First-principles data

When ScBN2 (space group P3m1) (at 5 GPa) is calculated with revPBE, the hole mass (harmonic mean over directions) is 0.899 m_e.
When Ag1 F6 Pd1 Rb2 (space group I4/mmm, No. 139) (-3% uniaxial strain along [001]) is calculated with PW91, the volume is 16.9 Å³ per atom.
When Ta1 Te2 (space group R-3m, No. 166) (+3% uniaxial strain along [11-20]) is calculated with r2SCAN+rVV10 (remark: without LO-TO splitting), the top optical phonon is 215 cm⁻¹.
When Al3 Ti1 (space group Imm2, No. 44) is calculated with r²SCAN, the density of states within about 0.2 eV of the Fermi level is 0.403 states/eV per atom and the mean Fermi velocity is 5.569 10⁵ m/s.
We ran WC on spherocobaltite (CoCO3) (spins alternating (0001) planes) and found that its largest spin moment on one atom is 2.537 μB.
When a nanosheet of Sb1 Sc1 Se2 Te1 is calculated with GGA-PBEsol (remark: doubtful), the ionization potential is 5.97 eV.
When Be1 Zn2 (space group Amm2, No. 38) (+0.5% biaxial strain in the (100) plane) is calculated with GGA-PBE, the density of states within about 0.2 eV of the Fermi level is 0.202 states/eV per atom, the energy relative to the unstrained cell is 0.257 meV/atom and the mean in-plane stress, positive in tension is 0.799 GPa.
We ran GGA-PBEsol on Ga1 Si11 (space group Cm, No. 8) and found that its theoretical band gap is 0.00 eV.
We ran GGA-PBEsol on Ag5AuIn2 (space group C222) (remark: doubtful: the k-mesh, or the interpolation on it, may be too coarse) and found that its density of states within about 0.2 eV of the Fermi level is 0.300 states/eV per atom.
We ran GGA-PBEsol on Al4 As3 Sb1 (space group P-43m, No. 215) (+0.75% biaxial strain in the (001) plane) and found that its theoretical band gap is 0.58 eV.
When O9 Sn1 Sr3 Ti2 (space group Cmmm, No. 65) (+1.6% biaxial strain in the (001) plane) is calculated with rigid-ion Morse (force field), the volume is 12.8 Å³ per atom.
When Al3PAs2 (space group Imm2) is calculated with GFN1-xTB (tight binding), the volume is 21.5 Å³ per atom.
We ran GGA-PBEsol on Ba2 Hf1 O6 Pb1 (space group P4/mmm, No. 123) (remark: doubtful: it includes the strain energy of another functional's geometry) and found that its energy of formation is -2.62 eV per atom.
When Ga1 In1 P1 Sb1 (space group Pmm2, No. 25) is calculated with GGA-PBE, the lattice constant a is 4.251 Å, the lattice constant b is 4.313 Å, the lattice constant c is 6.132 Å, the density is 4.982 g/cm³ and the mean distance to the nearest neighbour is 2.559 Å.
We ran GGA-PBEsol on Cl2 K1 P1 Pb2 (space group P-6m2, No. 187) (at 8 GPa) and found that its lowest optical phonon at the zone centre (negative if imaginary) is 58.83 cm⁻¹.
When N4 Nb2 Ta1 Ti1 (space group P4/mmm, No. 123) (at 3 GPa) is calculated with PW91, the theoretical band gap is 0.00 eV.